Within r2SCAN meta-GGA, marcasite-type OsTe2 is found to have a shear modulus of 85 GPa and a Young's modulus of 210 GPa.

LaSbO4 [No. 14] was studied in r2SCAN+rVV10, where its shear modulus equals 40 GPa and its Young's modulus equals 107 GPa.

Within r2SCAN+rVV10, CrPSe3 [No. 12] is found to have a shear modulus of 18 GPa and a Young's modulus of 46 GPa.

TiRh2Sn2 [P-3m1] was studied in r2SCAN meta-GGA, where its shear modulus equals 63 GPa and its Young's modulus equals 166 GPa.

Within r2SCAN meta-GGA, monoclinic Ni4B3 is found to have a shear modulus of 101 GPa and a Young's modulus of 266 GPa.

HfTi4N4 [I4/m] was studied in DFT (PBEsol), where its shear modulus equals 145 GPa and its Young's modulus equals 365 GPa.

CaTi2N3 [Immm] was studied in r2SCAN meta-GGA, where its shear modulus equals 103 GPa and its Young's modulus equals 259 GPa.

BaSb2O6 [P-31m] was studied in r2SCAN meta-GGA, where its shear modulus equals 44 GPa and its Young's modulus equals 114 GPa.

Within r2SCAN meta-GGA, Sn2ZrO6 [No. 60] is found to have a shear modulus of 84 GPa and a Young's modulus of 219 GPa.

Ni7GaSi16 [Fm-3m] was studied in r2SCAN meta-GGA, where its shear modulus equals 41 GPa and its Young's modulus equals 113 GPa.

Mn2Sb3O6Br [P2/c] was studied in r2SCAN+U+rVV10, where its shear modulus equals 16 GPa and its Young's modulus equals 41 GPa.

Na2ZnSiO4 [Pc] was studied in r2SCAN meta-GGA, where its shear modulus equals 35 GPa and its Young's modulus equals 91 GPa.

Within r2SCAN+rVV10, InBa5 [No. 12] is found to have a shear modulus of 8 GPa and a Young's modulus of 18 GPa.

Within r2SCAN+rVV10, GaCdCuS3 [No. 81] is found to have a shear modulus of 27 GPa and a Young's modulus of 73 GPa.

brookite TiO2 [No. 61] was studied in r2SCAN+rVV10, where its shear modulus equals 91 GPa and its Young's modulus equals 240 GPa. When TiO2 (rutile, P42/mnm) is measured, the shear modulus is 111 GPa and the Young's modulus is 283 GPa (ceramic).

Within r2SCAN meta-GGA, Ti4InN3 [No. 194] is found to have a shear modulus of 144 GPa and a Young's modulus of 349 GPa.

Al2Ti5C3 [No. 166] was studied in r2SCAN meta-GGA, where its shear modulus equals 132 GPa and its Young's modulus equals 309 GPa.

AlBeLa3S7 [No. 173] was studied in r2SCAN meta-GGA, where its shear modulus equals 33 GPa and its Young's modulus equals 83 GPa.

Within r2SCAN meta-GGA, MgZn2-type Al2Hf is found to have a shear modulus of 101 GPa and a Young's modulus of 240 GPa.

Within DFT (PBEsol), PdLaAs [No. 194] is found to have a shear modulus of 43 GPa and a Young's modulus of 113 GPa.

Within r2SCAN meta-GGA, Al4Np [No. 74] is found to have a shear modulus of 58 GPa and a Young's modulus of 140 GPa.

Al7SbSi16O48 [No. 1] was studied in r2SCAN+rVV10, where its shear modulus equals 40 GPa and its Young's modulus equals 97 GPa.

Within r2SCAN meta-GGA, Ti4HfN6 [No. 63] is found to have a shear modulus of 169 GPa and a Young's modulus of 418 GPa.

Mn2Sr2O5 [No. 55] was studied in r2SCAN+U+rVV10, where its shear modulus equals 84 GPa and its Young's modulus equals 206 GPa.